DFT results

We ran RPBE on r2SCAN geometries on P on Cu's site in amorphous Cu50Zr50 (mean over sites) (remark: the same calculation in r2SCAN missed its lab check; a learned potential made the glass; only 1 site gave a value; sites were chosen for an easy hop of the host's atom) and found that its Ea(vacancy hop) − Ea(Cu self-hop), from barrier difference minus vacancy binding is 0.37 eV.